First-principles data

compound & symmetry & system & method & E$_{form}$ [eV per atom] \\
\hline
Be2Se3 & Cm & no spin & r²SCAN+rVV10 & -0.62 \\
ClGaS$_{4}$Zn$_{3}$ & P$\bar{4}$ & - & r²SCAN+rVV10 & -1.00 \\
Ba$_{2}$O$_{3}$Ru & Immm & - & r²SCAN & -2.17 \\
trirutile-type MgO$_{6}$Ta$_{2}$ & - & - & r²SCAN & -3.15 \\